Computed values

When an O atom (bonded to 1 In and 3 Zn at 1.92 to 2.43 Å) in amorphous In-Zn oxide (In:Zn = 1:3) (defect-free, quenched sample 6) is calculated with DFT (r2SCAN) (remark: such values missed their lab check; a learned potential made the glass), the ¹⁷O NMR quadrupolar coupling parameter C_Q is 3.32 MHz and the quadrupolar asymmetry parameter ηQ is 0.71.
When an O atom (bonded to 2 Ga and 1 Zn at 1.78 to 1.94 Å) in amorphous InGaZnO_x (In/Ga/Zn molar ratio 1/2/1) (sample 5, generated by quenching, no defect introduced) is calculated with DFT (r2SCAN) (remark: such values missed their lab check; a learned potential made the glass), the ¹⁷O NMR quadrupolar coupling parameter C_Q is 4.63 MHz and the quadrupolar asymmetry parameter ηQ is 0.57.